Simulation summary

Q: What does r2SCAN+D3(BJ) give for TaCuZn2(1 1 0) (space group P4mm, No. 99) (4.0 Å slab)?
A: The electron work function is 4.10 eV.